First-principles data

Crystal; Space group; System; Method; Remark; Result
a-InGaZnO (In:Ga:Zn = 4:2:3); -; "Zn atom (bonded to 5 O; 3.99 Å from the defect) at interstitial H (charge -1; as a hydroxyl; nearest metals Ga at 2.4 Å, Zn at 2.6 Å, Zn at 2.8 Å, In at 2.9 Å and Ga at 3.0 Å)"; DFT (r2SCAN); "such values missed their lab check; a learned potential made the glass; metals trap two of the electrons, and in HSE06 such forms are almost never as stable as charge +1"; "C_Q(⁶⁷Zn) 18.5 MHz; EFG tensor asymmetry 0.32"
pristine Rh(111); -; "C atom (bonded to O and Co; one of 2 alike) of intact adsorbed dicobalt hexacarbonyl tert-butylacetylene, coverage 1.01 × 10¹⁴ cm⁻²"; PBEsol ΔSCF on r2SCAN+rVV10 geometries; "its lab check passed, but had no case like this; at best metastable, as a reacted form is lower"; C 1s binding energy (referenced to the Fermi level, calibrated to one measured line) 286.29 eV
indium gallium zinc oxide (InGaZnO4); P2/m; zinc vacancy (VZn), cation-ordered structure, total magnetic moment 0 μB for q = 0 and 1 μB for q = -1, metastable configuration at q = 0; r2SCAN + one-dimensional multiphonon theory with HSE06 coupling; "one charge is never the lowest (negative U); may be a broken-symmetry spin state; near or past the s-wave limit, so it only shows fast capture; such values missed their lab check badly, and real capture can be far faster"; hole trapping cross-section at 300 K, direct multiphonon mechanism, trap charge -1 before capture 3.3e-14 cm²
a-Si3N4 with 4.3 NH2/nm² and 4.3 NH/nm²; -; "reaction N-H* + Ru(EtCp)(dmpd) → N-Ru(EtCp)* + Hdmpd (Ru(EtCp)(dmpd) = (2,4-dimethylpentadienyl)(ethylcyclopentadienyl)ruthenium) at a full inhibitor layer of butanal (bound by butanal → C4H8O*; 0.9 per nm²), 1.16 nm² supercell"; r2SCAN+rVV10; "not checked against measurements; its edge-sharing tetrahedra may be unusually reactive; one patch of a glass that a learned potential made; the slab has a lower form"; "energy of the adsorbed products relative to the separated reactants -0.25 eV; overall reaction energy, separated reactants to separated products 0.68 eV"